YScCS (R3m), Zr substituting for Y, 1 in 13 / HSE06 (remark: doubtful: it includes the strain energy of another functional's geometry) / substitution energy: -0.46 eV
AlTlAg$_2$S$_4$ (I$\bar{4}$), $\mathrm{In_{Al}}$, 1 out of 4 / HSE06 (remark: doubtful: it includes the strain energy of another functional's geometry) / substitution energy: 1.43 eV
Ti3Pt (Pm-3n), Au substituting for Ti, 1 in 24 / HSE06 (remark: doubtful: it includes the strain energy of another functional's geometry) / substitution energy: -0.29 eV
Ti2Ag (I4/mmm), Ca substituting for Ti, 1 in 18 / PBEsol / substitution energy: 1.61 eV
Fe2O3 (R-3c), Ni substituting for Fe, 1 in 16 / PBEsol (remark: doubtful: the cells may be in different spin or electronic states, so their differences needn't come from the stated change) / substitution energy: 0.87 eV
GaPt$_3$Sr$_2$Si$_4$ (C222), $\mathrm{Ge_{Si}}$ (site 1 of 3), 1 out of 12 / r2SCAN / substitution energy: 0.36 eV
cubic double perovskite strontium aluminum niobate, $\mathrm{Rb_{Sr}}$, 1 out of 8 / PET-OMat-S+D3(BJ) (machine-learned potential) / substitution energy: 4.09 eV
CuAl3 (R-3m), Hg substituting for Al (site 1 of 4), 1 in 24 / r2SCAN / substitution energy: 0.86 eV